Calculated properties

compound & system & method & remark & result \\
\hline
dissociative (e,2e) reaction of gas-phase VO(OH)$_{3}$ leading to neutral V(OH)$_{3}$ and the O⁺ ion & - & PBE0-D3(BJ)//ωB97X-D3(BJ) & not checked against measurements & thermodynamic threshold (T = 0 K) 19.64 eV \\
gaseous TaF3(OH)2 & - & PBE0-D3(BJ) & - & permanent electric dipole moment 1.85 D; highest occupied molecular orbital (HOMO) energy -10.32 eV; calculated ΔE$_{HOMO}$-LUMO 8.40 eV; zero-point vibrational energy 86.8 kJ mol⁻¹; standard molar entropy at 298 K 380 J/(mol K); strongest IR band position (harmonic) 3916 cm⁻¹ \\
dried amorphous SiO2, with strained, exposed Si and 1.4 free OH per nm² & reaction [C2H6N]* + MoO2Cl2 → Cl* + [C2H6N]MoO2Cl at a full inhibitor layer of (dimethylamino)trimethylsilane (bound by SiMe3(NMe2) → SiC3H9* + C2H6N*; 0.7 per nm²), 1.45 nm² cell, gas at 10 Pa & transition-state theory on optB88-vdW//r²SCAN+rVV10 & not checked against measurements; one patch of a glass that a learned potential made; the slab has a lower form; with estimated vibrations & log k (base 10, k in s⁻¹) for the surface reaction from the adsorbed state at 400 °C -3.6 \\
H2 adsorbed on Mo(110) precovered with 4.5 N(CH3)2 per nm² & 1.12 nm² cell & optB88-vdW//rev-vdW-DF2 & the same calculation in rev-vdW-DF2 missed its lab check on clean surfaces; it may split as it lands; it binds differently on the clean surface & ΔΔE_ads vs. clean surface (positive = weaker binding) 0.27 eV \\